Calculated properties

Crystal & Case & Method & Remark & ΔBE(Hf 4f7/2) vs. the substrate peak [eV] & Initial-state component of the Hf 4f7/2 binding energy shift with respect to the substrate line [eV] & Final-state term of ΔE$_B$(Hf 4f7/2) relative to the substrate peak [eV] \\
\hline
F-terminated m-HfO$_2$(-111) (18.3 F nm⁻²) & surface Hf atom (bonded to 5 F and 3 O; 2.0 Å below the adsorbate-free surface's top heavy atom) beside intact adsorbed acetylacetone (enol), adsorbate coverage of 0.76 per nm² & r2SCAN ΔSCF on r2SCAN+rVV10 geometries & its lab check passed, but had no case like this; the surface is metastable, as it has a lower form; a bond of the surface opens; less sure for a transition metal in a compound & 0.90 & 0.57 & 0.33 \\